Relaxed structures from a DFT study of C2H5 adsorbed on Mo(110) precovered with 3.6 PF3 per nm²

They can include metastable forms and reference structures, such as a clean host or a free molecule. Learned potentials proposed many of the starting structures, and made any amorphous part.

A slab (C2F12H5Mo64P4), relaxed in rev-vdW-DF2 with the first 32 atoms held:
87
Lattice="10.9074 0 0 -3.6358 10.2836 0 0 0 22.5" pbc="T T F"
Mo 0 0 6
Mo 2.727 0 6
Mo 5.454 0 6
Mo 8.181 0 6
Mo -0.909 2.571 6
Mo 1.818 2.571 6
Mo 4.545 2.571 6
Mo 7.272 2.571 6
Mo -1.818 5.142 6
Mo 0.909 5.142 6
Mo 3.636 5.142 6
Mo 6.363 5.142 6
Mo -2.727 7.713 6
Mo 0 7.713 6
Mo 2.727 7.713 6
Mo 5.454 7.713 6
Mo 0.909 1.285 8.226
Mo 3.636 1.285 8.226
Mo 6.363 1.285 8.226
Mo 9.089 1.285 8.226
Mo 0 3.856 8.226
Mo 2.727 3.856 8.226
Mo 5.454 3.856 8.226
Mo 8.181 3.856 8.226
Mo -0.909 6.427 8.226
Mo 1.818 6.427 8.226
Mo 4.545 6.427 8.226
Mo 7.272 6.427 8.226
Mo -1.818 8.998 8.226
Mo 0.909 8.998 8.226
Mo 3.636 8.998 8.226
Mo 6.363 8.998 8.226
Mo 1.821 2.571 10.405
Mo 7.281 2.57 10.434
Mo 0.901 5.123 10.449
Mo 1.797 10.277 10.437
Mo 2.726 0.006 10.483
Mo 8.174 0.002 10.479
Mo 4.542 2.57 10.485
Mo 9.992 2.563 10.476
Mo 6.375 5.14 10.481
Mo 9.083 5.148 10.467
Mo 3.649 5.17 10.454
Mo -2.722 7.708 10.487
Mo 0.019 7.711 10.464
Mo 2.729 7.73 10.464
Mo 5.461 7.706 10.472
Mo 7.26 10.27 10.462
Mo 3.641 1.284 12.625
Mo 6.382 1.312 12.648
Mo 9.089 1.337 12.643
Mo 0.051 3.822 12.597
Mo 5.445 3.86 12.605
Mo 8.21 3.881 12.615
Mo -0.928 6.395 12.636
Mo 4.528 6.413 12.599
Mo -1.784 8.977 12.605
Mo 0.904 9.022 12.629
Mo 3.652 8.996 12.585
Mo 6.355 9.012 12.619
Mo 0.872 1.25 12.666
Mo 2.72 3.83 12.655
Mo 1.827 6.436 12.684
Mo 7.28 6.415 12.707
C 8.468 5.537 14.408
H 6.62 6.856 14.571
P 0.558 0.227 14.714
H 8.48 4.439 14.691
H -1.412 5.897 14.713
P 1.58 7.259 14.847
P 6.769 1.588 14.945
P 2.822 3.591 14.998
F 6.544 9.469 15.009
F 0.88 8.747 15.056
C 7.405 6.27 15.208
F -2.008 9.377 15.252
F 8.262 1.496 15.547
F 3.345 2.224 15.651
F 6.414 2.965 15.695
H 6.772 5.587 15.789
H 7.823 7.063 15.841
F 2.825 7.595 15.782
F 1.519 3.716 15.898
F 3.739 4.557 15.874
F 6.107 0.635 16.024
F 0.695 6.571 15.981
F 0.416 0.933 16.13

A slab (C2F12H5Mo64P4), relaxed in rev-vdW-DF2 with the first 32 atoms held:
87
Lattice="10.9074 0 0 -3.6358 10.2836 0 0 0 22.5" pbc="T T F"
Mo 0 0 6
Mo 2.727 0 6
Mo 5.454 0 6
Mo 8.181 0 6
Mo -0.909 2.571 6
Mo 1.818 2.571 6
Mo 4.545 2.571 6
Mo 7.272 2.571 6
Mo -1.818 5.142 6
Mo 0.909 5.142 6
Mo 3.636 5.142 6
Mo 6.363 5.142 6
Mo -2.727 7.713 6
Mo 0 7.713 6
Mo 2.727 7.713 6
Mo 5.454 7.713 6
Mo 0.909 1.285 8.226
Mo 3.636 1.285 8.226
Mo 6.363 1.285 8.226
Mo 9.089 1.285 8.226
Mo 0 3.856 8.226
Mo 2.727 3.856 8.226
Mo 5.454 3.856 8.226
Mo 8.181 3.856 8.226
Mo -0.909 6.427 8.226
Mo 1.818 6.427 8.226
Mo 4.545 6.427 8.226
Mo 7.272 6.427 8.226
Mo -1.818 8.998 8.226
Mo 0.909 8.998 8.226
Mo 3.636 8.998 8.226
Mo 6.363 8.998 8.226
Mo 5.454 0.022 10.437
Mo -0.894 2.585 10.449
Mo 1.819 2.567 10.404
Mo 0.004 7.705 10.434
Mo 2.727 0.002 10.485
Mo 4.539 2.57 10.483
Mo 7.279 2.553 10.464
Mo 6.369 5.139 10.487
Mo 9.081 5.145 10.467
Mo 0.915 5.15 10.476
Mo 3.645 5.157 10.462
Mo -2.721 7.702 10.481
Mo 2.723 7.718 10.478
Mo 5.463 7.708 10.472
Mo 4.53 10.275 10.464
Mo 7.249 10.262 10.454
Mo 3.64 1.281 12.625
Mo 6.34 1.281 12.63
Mo 0.049 3.819 12.596
Mo 5.486 3.831 12.604
Mo 8.206 3.884 12.636
Mo -0.922 6.391 12.614
Mo 1.769 6.411 12.643
Mo 4.529 6.43 12.619
Mo -1.823 9.006 12.605
Mo 0.891 8.971 12.648
Mo 3.643 8.983 12.584
Mo 6.372 9.018 12.599
Mo 0.933 1.3 12.655
Mo 9.086 1.274 12.683
Mo 2.748 3.902 12.666
Mo 7.286 6.424 12.707
C 8.511 5.595 14.408
H 6.651 6.897 14.573
P 3.609 4.539 14.713
H 8.514 4.507 14.713
H -1.357 5.95 14.69
P 8.23 1.225 14.847
P 0.757 8.513 14.944
P 1.19 1.284 14.997
F 4.163 6.097 15.009
F 6.593 1.387 15.056
F 5.036 3.907 15.249
C 7.466 6.354 15.208
F 1.34 7.137 15.548
F 2.652 1.246 15.653
F -0.66 8.389 15.693
H 6.859 5.695 15.842
H 7.899 7.178 15.79
F 4.694 10.222 15.78
F 0.583 0.1 15.875
F 0.638 2.474 15.893
F 8.582 2.288 15.982
F 1.433 9.456 16.024
F 2.897 4.436 16.13

A slab (C2F12H5Mo64P4), relaxed in rev-vdW-DF2 with the first 32 atoms held:
87
Lattice="10.9074 0 0 -3.6358 10.2836 0 0 0 22.5" pbc="T T F"
Mo 0 0 6
Mo 2.727 0 6
Mo 5.454 0 6
Mo 8.181 0 6
Mo -0.909 2.571 6
Mo 1.818 2.571 6
Mo 4.545 2.571 6
Mo 7.272 2.571 6
Mo -1.818 5.142 6
Mo 0.909 5.142 6
Mo 3.636 5.142 6
Mo 6.363 5.142 6
Mo -2.727 7.713 6
Mo 0 7.713 6
Mo 2.727 7.713 6
Mo 5.454 7.713 6
Mo 0.909 1.285 8.226
Mo 3.636 1.285 8.226
Mo 6.363 1.285 8.226
Mo 9.089 1.285 8.226
Mo 0 3.856 8.226
Mo 2.727 3.856 8.226
Mo 5.454 3.856 8.226
Mo 8.181 3.856 8.226
Mo -0.909 6.427 8.226
Mo 1.818 6.427 8.226
Mo 4.545 6.427 8.226
Mo 7.272 6.427 8.226
Mo -1.818 8.998 8.226
Mo 0.909 8.998 8.226
Mo 3.636 8.998 8.226
Mo 6.363 8.998 8.226
Mo 8.183 0.026 10.444
Mo 1.82 2.571 10.404
Mo 7.277 2.571 10.438
Mo 0.009 7.721 10.45
Mo 1.809 10.264 10.443
Mo 2.718 0.003 10.477
Mo -0.906 2.566 10.472
Mo 4.546 2.571 10.497
Mo 0.915 5.142 10.477
Mo 6.365 5.14 10.486
Mo 9.085 5.142 10.461
Mo 3.655 5.16 10.466
Mo -2.714 7.703 10.487
Mo 2.715 7.697 10.454
Mo 5.452 7.715 10.492
Mo 7.263 10.264 10.455
Mo 0.907 1.266 12.636
Mo 3.653 1.27 12.627
Mo 9.084 1.316 12.623
Mo 0.027 3.814 12.605
Mo 2.735 3.854 12.646
Mo 5.447 3.859 12.641
Mo 8.216 3.871 12.61
Mo -0.915 6.39 12.623
Mo 4.555 6.394 12.617
Mo 1.758 6.458 12.63
Mo -1.782 8.978 12.626
Mo 0.904 9.01 12.606
Mo 6.362 9.023 12.572
Mo 6.399 1.312 12.671
Mo 7.291 6.422 12.709
Mo 3.608 8.994 12.652
C 8.518 5.553 14.396
H 6.745 6.953 14.573
H 8.522 4.458 14.688
H -1.346 5.9 14.679
P 2.123 4.437 14.816
P 1.195 0.659 14.868
P 6.273 1.95 14.914
P 4.071 8.432 14.858
F 1.78 6.026 15.113
C 7.483 6.311 15.205
F 4.407 6.856 15.195
F -2.059 9.37 15.189
F 5.735 3.454 15.28
F 0.762 3.924 15.514
F 5.353 8.984 15.643
F 2.351 1.251 15.79
H 6.816 5.651 15.772
F 7.557 2.052 15.858
H 7.929 7.077 15.852
F 0.051 0.738 15.966
F 5.347 1.206 15.964
F 3.028 4.269 16.106
F 3.054 8.608 16.061

A slab (C2F12H5Mo64P4), relaxed in rev-vdW-DF2 with the first 32 atoms held:
87
Lattice="10.9074 0 0 -3.6358 10.2836 0 0 0 22.5" pbc="T T F"
Mo 0 0 6
Mo 2.727 0 6
Mo 5.454 0 6
Mo 8.181 0 6
Mo -0.909 2.571 6
Mo 1.818 2.571 6
Mo 4.545 2.571 6
Mo 7.272 2.571 6
Mo -1.818 5.142 6
Mo 0.909 5.142 6
Mo 3.636 5.142 6
Mo 6.363 5.142 6
Mo -2.727 7.713 6
Mo 0 7.713 6
Mo 2.727 7.713 6
Mo 5.454 7.713 6
Mo 0.909 1.285 8.226
Mo 3.636 1.285 8.226
Mo 6.363 1.285 8.226
Mo 9.089 1.285 8.226
Mo 0 3.856 8.226
Mo 2.727 3.856 8.226
Mo 5.454 3.856 8.226
Mo 8.181 3.856 8.226
Mo -0.909 6.427 8.226
Mo 1.818 6.427 8.226
Mo 4.545 6.427 8.226
Mo 7.272 6.427 8.226
Mo -1.818 8.998 8.226
Mo 0.909 8.998 8.226
Mo 3.636 8.998 8.226
Mo 6.363 8.998 8.226
Mo 5.448 0 10.411
Mo 7.28 2.577 10.439
Mo 3.65 5.158 10.444
Mo 0.002 7.708 10.435
Mo 5.451 7.691 10.448
Mo 0.011 0.013 10.454
Mo 1.813 2.556 10.453
Mo 4.552 2.569 10.486
Mo 9.988 2.569 10.473
Mo 0.915 5.144 10.486
Mo 6.375 5.138 10.48
Mo 9.081 5.149 10.462
Mo 2.709 7.719 10.478
Mo 8.179 7.712 10.485
Mo -0.901 10.277 10.471
Mo 4.543 10.282 10.5
Mo 0.933 1.264 12.606
Mo 3.64 1.268 12.631
Mo 9.072 1.34 12.646
Mo 0.013 3.833 12.6
Mo 5.433 3.878 12.637
Mo 8.209 3.873 12.612
Mo -0.946 6.415 12.603
Mo 1.813 6.401 12.637
Mo 4.532 6.42 12.564
Mo -1.805 9.001 12.621
Mo 3.64 8.983 12.622
Mo 6.396 9.015 12.639
Mo 6.365 1.284 12.65
Mo 2.728 3.792 12.656
Mo 7.277 6.402 12.735
Mo 0.891 8.973 12.653
C 8.505 5.505 14.407
H 6.623 6.749 14.64
P 1.822 3.264 14.717
H 8.542 4.403 14.677
H -1.37 5.87 14.686
P 5.894 1.903 14.847
P 6.093 9.687 14.843
P 1.007 8.259 14.873
F 5.587 3.519 15.098
F 0.316 3.844 15.136
F 9.414 0.976 15.171
F 1.414 1.738 15.158
C 7.458 6.214 15.247
F 1.623 6.758 15.175
F 4.609 1.422 15.664
H 7.885 7.027 15.849
F -0.275 8.04 15.805
F 4.926 9.112 15.768
H 6.881 5.52 15.872
F 7.241 9.555 15.942
F 1.896 8.97 15.981
F 6.902 1.809 16.071
F 2.465 3.64 16.121
